Computed values

inward diffusion of F at the Si-terminated tetragonal MoSi2(112) surface, the most weakly bound atom of an adsorbed layer of 9.7 F atoms/nm² (8 per cell), with the others left on the surface, from its most stable site on the surface to that up to 2.15 Å deep by BEEF-vdW + harmonic transition-state theory on rescaled rev-vdW-DF2 geometries and vibrations (remark: not checked against measurements; a whole plane shifted sideways, so it may depend on the slab's size; a lower route may have been missed; rough, as the saddle is mainly a motion of other atoms) -> common logarithm of the first-order rate constant (s⁻¹) at 200 °C -51.1, common logarithm of the first-order rate constant (s⁻¹) at 300 °C -40.0, common logarithm of the first-order rate constant (s⁻¹) at 400 °C -32.1
outward diffusion of F at the Mo(111) surface, the most weakly bound atom of an adsorbed layer of 9.7 F atoms/nm² (5 per cell), with the others left on the surface, from its most stable site 2.15 to 4.3 Å deep to that up to 2.15 Å deep by BEEF-vdW + harmonic transition-state theory on rescaled rev-vdW-DF2 geometries and vibrations (remark: not checked against measurements; metastable, as a structure with another adatom moved lies lower) -> common logarithm of the first-order rate constant (s⁻¹) at 200 °C 10.7, common logarithm of the first-order rate constant (s⁻¹) at 300 °C 11.1, common logarithm of the first-order rate constant (s⁻¹) at 400 °C 11.4